Computed values

Calculations on the (11-20) facet of rhombohedral SnGeSeTe (space group R3m, rhombohedral) (t_film = 4.2 Å) with PET-OMAD-S (machine-learned potential) yield a surface energy of 0.25 J/m².